First-principles data

compound & symmetry & system & expt. & method & remark & bulk elastic modulus [GPa] \\
\hline
ordered RuNiCuAl$_{0.5}$Ga$_{0.5}$ & P4mm, tetragonal & - & - & PET-OMat-S (machine-learned potential) & - & 179 \\
ordered Sc$_{0.8}$Ga$_{0.2}$N & I$\bar{4}$m2, tetragonal & with the lattice vectors of In$_{4}$GaN$_{5}$ & - & DFT-r2SCAN & - & 122 \\
PtSi$_{2}$ & Pnnm, orthorhombic & with the lattice vectors of PtGe$_{2}$ & - & DFT-HSE06 & - & 94 \\
Ge$_{4}$Sc$_{2}$Y & Immm, orthorhombic & with the lattice vectors of YSc$_{2}$Si$_{4}$ & - & DFT-PBEsol & - & 124 \\
AlTe & Fm$\bar{3}$m, cubic & - & - & DFT-PBEsol & - & 60 \\
Co$_{6}$MoTi & Fm$\bar{3}$m, cubic & - & - & vdW-DF2 & - & 204 \\
HfInZr$_{2}$ & P4/mmm, tetragonal & - & - & DFT-PBEsol & - & 108 \\
Ga$_{3}$PdSr$_{2}$ & Fmmm, orthorhombic & - & - & PET-MAD-S 1.6 (machine-learned potential) & - & 49 \\
LiPo$_{2}$Y & R$\bar{3}$m, rhombohedral & - & - & PET-MAD-S 1.6 (machine-learned potential) & - & 33 \\
Ag$_{2}$CoO$_{2}$Se$_{2}$Sr$_{2}$ & I4/mmm, tetragonal & - & - & DFT-r2SCAN & - & 74 \\
Cd2Zn2STe3 & R3m & - & - & PET-OMat-S (machine-learned potential) & - & 40 \\
O$_{6}$SrV$_{2}$ & P$\bar{3}$1m, trigonal & - & - & MACE-MPA-0 (machine-learned potential) & - & 93 \\
Mg2ZnSb2 & P3m1 & - & - & DFT-PBEsol & - & 49 \\
Ta2Ni12Si7 & P-3 & - & - & MACE-MPA-0 (machine-learned potential) & - & 181 \\
Ge$_{6}$HfNi$_{6}$ & P6/mmm, hexagonal & - & - & DFT-PBEsol & - & 172 \\
Ir$_{5}$Ru$_{4}$ & I4/mmm, tetragonal & - & - & DFT-PBEsol & - & 371 \\
Ti3VMo4Pd4 & P-1 & - & - & DFT-PBEsol & - & 208 \\
CrMnW$_{2}$ & Fm$\bar{3}$m, cubic & - & - & DFT-HSE06 & - & 313 \\
HgMgZr & P4/nmm, tetragonal & - & - & PET-MAD-S 1.6 (machine-learned potential) & doubtful: it relaxed to a cell whose proportions differ from the given one's by over 8% & 68 \\
CuInTe$_{2}$ & Pmn2$_{1}$, orthorhombic & - & CuInTe2 (chalcopyrite, I-42d): bulk modulus = 36 GPa & PET-MAD-S 1.6 (machine-learned potential) & - & 45 \\
Cu$_{2}$Ni & Cmcm, orthorhombic & - & - & DFT-HSE06 & - & 153 \\
Co$_{2}$Fe$_{3}$Ni & P$\bar{3}$m1, trigonal & - & - & MACE-MPA-0 (machine-learned potential) & - & 191 \\
GaAl3P3As & R3m & - & - & GFN1-xTB (tight binding) & - & 68 \\
C$_{4}$ScZr & P6/mmm, hexagonal & - & - & DFT-HSE06 & - & 270 \\
Co$_{3}$FeMnNi$_{3}$ & Cmmm, orthorhombic & - & - & MEAM (force field) & - & 199 \\
Ag$_{2}$CuFrS$_{2}$ & C2/m, monoclinic & - & - & DFT-r2SCAN & - & 12 \\
CoIrNiTa & Pmmm, orthorhombic & - & - & PET-OMat-S (machine-learned potential) & - & 245 \\
Pt$_{3}$W & R$\bar{3}$m, rhombohedral & - & - & HISS & - & 299 \\
Al$_{4}$IrPt$_{3}$Sr$_{2}$ & P$\bar{4}$m2, tetragonal & - & - & PET-OMAD-S (machine-learned potential) & - & 105 \\
AlIn$_{3}$N$_{6}$Sc$_{2}$ & P3m1, trigonal & - & - & DFT-r2SCAN & - & 206 \\
BeCd$_{3}$SeTe$_{3}$ & Amm2, orthorhombic & - & - & MACE-MPA-0+D3(BJ) (machine-learned potential) & - & 50 \\
TaTi6 & I4/mmm & - & - & DFT-r2SCAN & - & 116 \\